Calculated properties

- [CH3][N]1[SiH]2[N]([CH3])[C]12[CH3] adsorbed on Ni(111): rev-vdW-DF2 (remark: some starts fell apart, so it may be short-lived) shortest bond from adsorbate Si to surface Ni 2.20 Å, shortest bond from adsorbate H to surface Ni 1.57 Å, longest C-N bond length within the adsorbate 1.44 Å, N-Si bond length within the adsorbate 1.86 Å, Si-H bond length within the adsorbate 1.74 Å, Si-C bond length within the adsorbate 2.32 Å
- SiH3 on the Ni-terminated (100) surface of δ-Ni2Si (axes b < a < c) bearing 7.6 CH3 species per nm², 1.05 nm² cell: rev-vdW-DF2 (remark: the search may have missed a lower arrangement of the layer) shortest bond from adsorbate Si to surface Ni 2.24 Å, shortest bond from adsorbate Si to surface Si 2.91 Å, shortest bond from adsorbate H to surface Ni 1.55 Å, longest Si-H bond length within the adsorbate 1.71 Å